First-principles data

amorphous InGaZnO4 quenched at 3 K/ps, Ga atom (with a share of the trapped electrons; neighbours O at 1.88, 1.90 and 1.91 Å; nearest metal In at 2.66 Å; 3.06 Å from the defect) at interstitial H (charge -1; as a hydroxyl; nearest metals Ga at 2.4 Å, Zn at 2.5 Å, Zn at 2.9 Å, Zn at 2.9 Å and Ga at 3.1 Å) by HSE06 ΔSCF on r2SCAN geometries (remark: not checked against measurements; a learned potential made the glass; metals trap two of the electrons, and in HSE06 such forms are almost never as stable as charge +1; without the cell's charged background, about 0.2 eV higher per unit of positive charge) => core-level Ga 2p binding-energy shift (relative to its element's mean in the defect-free film) -0.53 eV